DFT results

At the GGA-PBEsol level, tetragonal Co-Pt-Ni-Al compound Co₂PtNi₂Al₅ (space group I4mm) shows a DOS within ~0.4 eV of EF of 0.550 states/eV per atom, a spin polarization near EF of -0.42 %, a maximum site-projected spin moment of 0.129 μ_B and an E_rel (reference: P4mm ordering, 9% unlike pairs) of 13.68 meV atom⁻¹.

According to GGA-PBEsol, monoclinic HfTiVTa₂C₅ (space group Pm) ((001) in-plane biaxial strain of +2.4%, no out-of-plane cell relaxation) has a DOS within ~0.4 eV of EF of 0.339 states/eV per atom, a strain-induced change in total energy of 25.44 meV atom⁻¹ and an average in-plane normal stress (+ tensile, − compressive) of 15.20 GPa.

At the mTASK level, FeNi9Cu2 (space group P4/mmm) (+1.2% uniaxial strain along [001]) shows a DOS within ~0.4 eV of EF of 0.865 states/eV per atom, a spin polarization near EF of -69.07 % and a maximum site-projected spin moment of 3.320 μ_B.

At the GGA-PBEsol level, CrPt12Sn3 (space group P4/mmm) shows a DOS within ~0.4 eV of EF of 0.663 states/eV per atom, a spin polarization near EF of 41.00 % and a maximum site-projected spin moment of 2.755 μ_B.

According to GGA-PBEsol, trigonal Cu-Ni-Sn compound CuNi₇Sn₈ (space group P3̄m1) has a DOS within ~0.4 eV of EF of 0.471 states/eV per atom, an arithmetic mean of the Voigt and Reuss shear moduli of 53.66 GPa, a Young's modulus E in the Hill approximation of 140.7 GPa, a C11 of 173.1 GPa, a C12 of 106.6 GPa and a C13 of 88.36 GPa.

According to GGA-PBEsol, monoclinic indium copper oxide In₄CuO₇ (space group C2/m) (8 GPa) has a DOS within ~0.4 eV of EF of 0.067 states/eV per atom.

At the HISS level, triclinic Ta-V-Rh-Ni compound Ta₅VRhNi (space group P1) (P1 atomic arrangement with 58% mixed pairs) shows a DOS within ~0.4 eV of EF of 0.558 states/eV per atom.

According to GGA-PBEsol, monoclinic manganese gold selenide MnAuSe₄ (space group P2/m) (spin spiral, turn angle 120°) has a DOS within ~0.4 eV of EF of 0.485 states/eV per atom, a maximum site-projected spin moment of 2.239 μ_B and an E − E(FM start) of 74.76 meV per Mn atom.